{"compound": "TiRu5Si4", "space_group": "P4/mmm", "system": "(101) surface, 11.5 Å film", "method": "r2SCAN+D3(BJ)-ATM", "vacuum work function [eV]": 4.31}
{"compound": "β-USi2", "space_group": "P6/mmm", "system": "(11-20) surface, 10.0 Å film", "method": "HSE06", "calculated bandgap [eV]": 0.00}
{"compound": "Bi2Sb4S4Te5", "space_group": "Cm", "system": "sheet, 2 layers", "method": "HSE12+SOC", "calculated smallest valence-to-conduction band gap at the same k-point [eV]": 0.351}
{"compound": "cubic Ba3Bi4O12", "space_group": "Im-3", "system": "v(Bi)^×, 38-atom simulation cell, with respect to the elemental phases", "method": "optPBE-vdW", "remark": "doubtful: it includes the strain energy of another functional's geometry", "ΔE_f [eV]": 6.24}
{"compound": "Sr2NiO3Cl", "system": "(100) thin film, about 8 Å thick, with vanadium in place of the outermost nickel", "method": "LDA", "magnetic moment per atom [μB per atom]": 0.21}
{"compound": "RuPtP", "space_group": "F-43m", "system": "(110) surface, 15.7 Å film", "method": "r2SCAN+SOC", "calculated bandgap [eV]": 0.00}
{"compound": "monoclinic Rh2Cu5", "space_group": "C2/c", "method": "HSE06", "remark": "doubtful: it includes the strain energy of another functional's geometry", "E_f [eV atom⁻¹]": 0.06}
{"compound": "α-TiAu", "system": "Sn(Ti), on 1 of 16 sublattice sites", "method": "PBEsol", "electronic density of states near the Fermi level (within about 0.4 eV) [states/eV per atom]": 0.600}
{"compound": "Ni3Pt3Al2", "space_group": "Fmmm", "method": "PBEsol", "compression modulus [GPa]": 225}
{"compound": "trigonal Zr6SnBi2", "space_group": "P31m", "system": "v(Zr)^× (4-fold site), calculated in a cell of 27 atoms", "method": "PBEsol", "electronic density of states near the Fermi level (within about 0.4 eV) [states/eV per atom]": 0.744}
{"compound": "monoclinic Cs4CdZnPb2", "space_group": "C2/m", "system": "Au(Cd), on 1 of 4 sublattice sites", "method": "HSE06", "remark": "doubtful", "calculated largest energy gap near the Fermi level [eV]": 0.244, "calculated occupied-unoccupied gap [eV]": 0.244}
{"compound": "NbRu", "space_group": "P4/mmm", "method": "optPBE-vdW", "electronic density of states near the Fermi level (within about 0.4 eV) [states/eV per atom]": 1.167}